Simulation summary

Calculations on ScTa5C5 (C2/m) with r2SCAN yield an average interband dielectric loss factor ε″ over the 800–2500 nm band of 29.